Calculations on polar o-ZrO2 with 3.12% of the cations replaced by Be and 1.56% of the O sites left vacant as compensation (clamped to the polar phase's (001) plane at 0% biaxial strain, in its own lowest orientation, one quasi-random Zr31BeO63 cell) with r2SCAN+rVV10 yield an effective coordination number of Be of 3.0, a mean bond length of Be of 1.565 Å, an effective coordination number of Zr of 6.6, a mean bond length of Zr of 2.141 Å, an effective coordination number of O of 3.3 and a mean bond length of O of 2.115 Å.